Computed values

| Formula | Symmetry | Case | Theory | Remark | Result |
|---|---|---|---|---|---|
| (010)-oriented ScHfGe₄ surface | Amm2, No. 38 | d_slab = 3.8 Å | HSE | doubtful: it includes the strain energy of another functional's geometry | surface energy γ 1.44 J/m² |
| PdCu₆Zn | P-6m2, No. 187 | Ag replacing Zn, 1 of 6 replaced | PET-OMAD-S (machine-learned potential) | - | substitutional energy 0.57 eV |
| BaAg₂CuF₈ | I-4, No. 82 | neutral Ag vacancy (4-fold site), periodic cell with 24 atoms | LDA | - | electronic DOS in a window of about ±0.4 eV centered on the Fermi energy 0.442 states/eV per atom; net spin magnetisation per cell 0.010 Bohr magnetons; highest spin moment of any atom 0.001 Bohr magnetons |
| (101)-oriented TiNb surface | P4/nmm, No. 129 | d_slab = 11.6 Å | r²SCAN | - | electronic DOS in a window of about ±0.2 eV centered on the Fermi energy 1.515 states/eV per atom |
| Rh₁₄CuAl | P4/mmm, No. 123 | neutral Cu-on-Rh antisite (site 2 of 5), periodic cell with 32 atoms | HSE12s | - | electronic DOS in a window of about ±0.4 eV centered on the Fermi energy 0.798 states/eV per atom |
| (101)-oriented MgZrN₂ surface | I4₁/amd, No. 141 | d_slab = 8.0 Å | HSE | - | theoretical lowest direct band-gap energy E_dir 2.707 eV |
| (110)-oriented LiMgPdSn surface | F-43m, No. 216 | d_slab = 9.1 Å | PET-MAD-S 1.6 (machine-learned potential) | - | surface energy γ 0.93 J/m² |
| Ta2WMoS8 | P-6m2 | - | HSE06+D3(BJ) | - | electronic DOS in a window of about ±0.4 eV centered on the Fermi energy 0.264 states/eV per atom |
| La₂Sn₂O₇ | Fd-3m, No. 227 | Ge replacing O (next to 2 Sn), 1 of 28 replaced | HSE | - | substitutional energy 9.06 eV |
| (110)-oriented B1 NdN surface | - | d_slab = 3.5 Å | GGA-PBEsol | - | surface energy γ 1.07 J/m² |
| YPb₃ | Pm-3m, No. 221 | Ca replacing Y, Ca doping level: 12.5% | r²SCAN | - | unit cell dimension a 4.870 Å; avg. dopant–NN distance (12 neighbors) 3.454 Å; per-atom volume change ΔV/V_0 0.580 % |
| In2Al2Ga2Te5Se | Cm | - | r²SCAN+D3(BJ) | - | theoretical band-gap energy 1.33 eV |
| (110)-oriented Rh₅CuAl₄ surface | P4/mmm, No. 123 | d_slab = 4.2 Å | GGA-PBEsol | - | work function φ 4.88 eV |
| zircon-type TmVO₄ | - | - | r²SCAN | - | highest spin moment of any atom 1.958 Bohr magnetons |
| TiV6Mo5 | Cmmm | (010) surface, 19.4 Å film | HSE | doubtful: it includes the strain energy of another functional's geometry | surface energy γ 2.88 J/m² |
| Ta2WMoC4 | P3m1 | - | r²SCAN+SOC | - | electronic DOS in a window of about ±0.2 eV centered on the Fermi energy 0.413 states/eV per atom |
| HfZrCS | P-3m1 | Se substituting for S, 1 in 8 | HSE | - | substitutional energy 0.73 eV |
| HfTiNi2 | - | (11-20) film, about 8 Å thick (on the ordered crystal's own axes), with Co for the outermost Ni | HSE | - | electronic DOS in a window of about ±0.2 eV centered on the Fermi energy 0.543 states/eV per atom |
| RaCa2Sb2 | P-3m1 | (10-11) surface, 11.9 Å film | GGA-PBEsol | - | ionization potential 3.48 eV |
| HfGeTe | P4/nmm | - | r²SCAN | - | electronic DOS in a window of about ±0.2 eV centered on the Fermi energy 0.176 states/eV per atom |
| TlGeI₃ | Pnma, No. 62 | neutral Tl vacancy, periodic cell with 40 atoms | r²SCAN | - | mean radial shift ⟨Δr⟩ of the defect's first neighbours (negative if inward) 0.051 Å; maximum host-atom displacement Δr_max 0.187 Å |
| Ce3AlC | R-3m | Ga substituting for Al, 1 in 7 | GGA-PBEsol | - | substitutional energy -0.36 eV |
| InCrGaF₆ | C2, No. 5 | neutral F interstitial, 27-atom supercell, referenced to the pure elements | r²SCAN | - | E_form -3.78 eV |
| CrO₂F₂ | P2₁/c, No. 14 | - | PBE0 | doubtful: a label or description may not fit the structure that was computed | theoretical largest energy gap near the Fermi level 5.203 eV; theoretical HOMO-LUMO gap 5.203 eV |
| (10-10)-oriented Ru₂Ir surface | P-3m1, No. 164 | d_slab = 7.0 Å | v2-sregTM | - | work function φ 5.08 eV |
| Hf₂SnSe₆ | C2/m, No. 12 | neutral Se interstitial, 27-atom supercell, referenced to the pure elements | rVV10 | - | E_form 1.10 eV |
| RuMn3S6 | R-3 | Zn substituting for Mn (site 1 of 2), 1 in 9 | WC | not the ground state; doubtful: it includes the strain energy of another functional's geometry | substitutional energy 0.29 eV |
| GeSi12C3 | P1 | neutral Si vacancy (site 9 of 12), 32-atom cell, from the pure elements | GGA-PBEsol | doubtful: it relaxed to a cell whose proportions differ from the given one's by over 8% | E_form 0.37 eV |
| YNi4As2 | P42/mnm | (001) surface, 7.5 Å film | HSE | doubtful: it includes the strain energy of another functional's geometry | surface energy γ 1.64 J/m² |
| BaMgAgGa | R3m, No. 160 | neutral interstitial Xe, periodic cell with 32 atoms | HSE | - | electronic DOS in a window of about ±0.4 eV centered on the Fermi energy 0.444 states/eV per atom |
| Ti2ZnAl3 | P63/mmc | neutral Zn-on-Ti antisite, 36-atom cell | GGA-PBEsol | - | electronic DOS in a window of about ±0.4 eV centered on the Fermi energy 0.625 states/eV per atom |
| Zr₂CoS₄ | Cm, No. 8 | P replacing S (site 4 of 4), P doping level: 12.5% | HSEsol | - | net spin magnetisation per cell 3.006 Bohr magnetons; highest spin moment of any atom 1.869 Bohr magnetons |